Calculations on the reaction AsCl3(g) → AsCl2* + Cl* (dissociative adsorption; the two halves go to the two atoms of one dimer) at whichever two nearby dimer atoms give the lowest path (bare Ge and bare Ge) on adsorbate-free Ge(001)-(2×1) (surface cell area 2.56 nm²) with r2SCAN+rVV10 yield a TS distance between the As and Ge atoms that become bonded of 2.83 Å, a TS distance between the Cl and Ge atoms that become bonded of 2.42 Å, a R(As-Cl) in the transition-state geometry, bond broken of 2.43 Å and a lower bound on the imaginary vibrational wavenumber of the transition state of 40 cm-1.